Calculated properties

free-standing (010) slab of antipolar orthorhombic (Pbca) ZrO2 with 6 cation layers, top and bottom surfaces each with 2 HF added per 51 Å², Miller indices of the 10.1 × 5.3 × 5.1 Å cell by LDA on r2SCAN+rVV10 geometries (remark: not checked against measurements; the bare film is only metastable) -> ΔE per adsorbed HF with respect to the clean film (negative when adsorption is favored) -2.706 eV
Pca2_1 Hf0.5Zr0.5O2 (010) slab in vacuum (6 cation layers), peroxide-forming O adatoms at a coverage of 1 per 27 Å² on each side, polar axis along [001], Hf and Zr on alternating planes by one-shot HSE06 on r2SCAN+rVV10 orbitals and geometries (remark: not checked against measurements; the bare film is only metastable) -> oxygen adsorption energy E_ads per adatom in the peroxo configuration, with respect to the clean film and O2 (exothermic if negative) 0.246 eV, Δ(E_vac − E_VBM) relative to the bare film (bulk VBM, mean of the two faces) -0.01 eV